anatase titania in I4₁/amd, no. 141, +1.5% [001]/[100] shear strain | r2SCAN meta-GGA | computed smallest direct gap: 2.866 eV; vs experimental value: unstrained TiO2 (anatase, I41/amd): smallest direct gap 3.5 eV
pyrite-type lead(IV) oxide | GGA-PBEsol | lowest optical phonon at the zone centre (negative if imaginary): -40.15 cm⁻¹